{"formula": "a-InGaZnO4 (6.9 OH/nm²)", "case": "reaction [C4H9S]* + Ru(tmm)(CO)3 → [C4H9S]Ru(tmm)(CO)2* + CO (Ru(tmm)(CO)3 = tricarbonyl(trimethylenemethane)ruthenium) at a full inhibitor layer of butanethiol (bound by BuSH + OH* → C4H9S* + H2O; 5.2 per nm²), 1.16 nm² surface unit cell, gas-phase pressure of 10 Pa", "xc": "transition-state theory on HSE06-D3(BJ)//r²SCAN+rVV10", "remark": "not checked against measurements; a higher saddle may lie on the way; from a constrained structure, not a true saddle; one patch of a glass that a learned potential made; the slab has a lower form; with estimated vibrations", "Arrhenius activation energy at 250 °C, relative to the adsorbed state [eV]": 3.17, "log k (base 10, k in s⁻¹) for the surface reaction from the adsorbed state at 250 °C": -17.7, "log10(k_−1/s⁻¹) for the reverse step at 250 °C": 11.4, "log10 of the reaction probability at 250 °C": -31.2}